Computed values

- SrNbF6 [Fm-3m], uniaxially strained by -1.2% along [110]: r2SCAN density of states within about 0.2 eV of the Fermi level 1.817 states/eV per atom, energy relative to the unstrained cell 0.190 meV/atom, uniaxial stress, positive in tension -0.196 GPa
- Sr2Ag2Bi2Se3S3 [Pm]: r2SCAN energy of formation -0.98 eV per atom
- Ni3Pt4Cu [P4/mmm], +3% strain along [001], no Poisson relaxation: HSE06 net moment 0.59 μB per atom
- InSnSe [R-3m]: rev-vdW-DF2 volume 32.4 Å³ per atom
- TaNbCo4 [P63mc], spins ferromagnetic: PBEsol lattice constant a 4.696 Å, lattice constant c 7.654 Å, density 11.58 g/cm³, mean distance to the nearest neighbour 2.470 Å
- Y2Pt2In [P4/mbm], biaxially strained by -1.5% in the (001) plane: SevenNet-l3i5 (machine-learned potential) energy relative to the unstrained cell 3.337 meV/atom, mean in-plane stress, positive in tension -1.565 GPa
- La5As4Bi [I4/mmm]: SCAN+rVV10 density of states within about 0.2 eV of the Fermi level 0.061 states/eV per atom
- Ir7Sn [Fm-3m]: PET-OMat-S (machine-learned potential) bulk modulus 301 GPa
- Rh, +2% biaxial strain in (110), no Poisson relaxation: HISS computed band gap 0.00 eV [observed: unstrained Rh (Fm-3m): band gap 0 eV (a metal, no gap)]
- LaMoN3 [P21/m], biaxially strained by -1% in the (001) plane: GAM (remark: doubtful) hole mass (harmonic mean over directions) 1.606 m_e
- Mo3S4Se2 [Cm], +3% biaxial strain in (001), no Poisson relaxation: GFN1-xTB (tight binding) (remark: doubtful: it relaxed to a cell whose proportions differ from the given one's by over 8%) hole mass (harmonic mean over directions) 1.230 m_e, energy relative to the unstrained cell 11.57 meV/atom, mean in-plane stress, positive in tension 3.114 GPa
- Hf3TaBi2As2 [P3m1], keeping the Hf3ZrBi2As2 lattice: r2SCAN elastic constant C33 163.0 GPa, elastic constant C44 86.52 GPa, Poisson's ratio (Hill average) 0.282, longitudinal speed of sound in a polycrystal 3.819 km/s, transverse speed of sound in a polycrystal 2.104 km/s, elastic Debye temperature 246.9 K
- WSSe [P3m1], biaxially strained by +0.75% in the (0001) plane: HSE06+D3 volume 19.3 Å³ per atom
- Zr6CrAs2 [P-62m], pressure: 15 GPa: optB88-vdW density of states within about 0.2 eV of the Fermi level 0.724 states/eV per atom
- Ge3Se4 [C2/m], biaxially strained by +0.8% in the (010) plane: PBEsol density of states within about 0.2 eV of the Fermi level 0.338 states/eV per atom, energy relative to the unstrained cell 0.622 meV/atom, mean in-plane stress, positive in tension 0.760 GPa
- CrAs2 [Pnnm], spins up-up-down-down: HSE06 largest spin moment on one atom 2.190 μB
- CuSF [C2/m]: rVV10 (remark: without LO-TO splitting) top optical phonon 501 cm⁻¹
- GeSiC [P-3m1], -3.6% biaxial strain in (0001), no Poisson relaxation: rev-vdW-DF2 density of states within about 0.2 eV of the Fermi level 0.169 states/eV per atom, energy relative to the unstrained cell 43.62 meV/atom, mean in-plane stress, positive in tension -13.85 GPa
- Co3Si [Pm-3m]: rev-vdW-DF2 density of states within about 0.2 eV of the Fermi level 1.461 states/eV per atom, mean Fermi velocity 1.862 10⁵ m/s, spin polarisation near the Fermi level -30.67 %, shear modulus (Hill average) 121.4 GPa, Young's modulus (Hill average) 313.1 GPa, elastic constant C11 346.5 GPa
- PbGe3 [P-4m2]: LDA density of states within about 0.2 eV of the Fermi level 0.106 states/eV per atom, shear modulus (Hill average) 28.97 GPa, Young's modulus (Hill average) 73.92 GPa, elastic constant C11 96.96 GPa, elastic constant C12 26.51 GPa, elastic constant C13 41.11 GPa
- Ge3Si2C [P3m1], biaxially strained by -1% in the (10-10) plane: PET-OMAD-S (machine-learned potential) energy relative to the unstrained cell 2.287 meV/atom, mean in-plane stress, positive in tension -2.041 GPa
- Co6BSiGe [P-6], ferromagnetic configuration: mBEEF net moment 0.77 μB per atom
- Mo2VReS8 [Imm2], +2.4% biaxial strain in (010), no Poisson relaxation: r²SCAN+D3(BJ) energy relative to the unstrained cell 17.16 meV/atom, mean in-plane stress, positive in tension 6.379 GPa
- TiIrGe [P-62m]: MACE-MPA-0 (machine-learned potential) lowest optical phonon at the zone centre (negative if imaginary) 27.20 cm⁻¹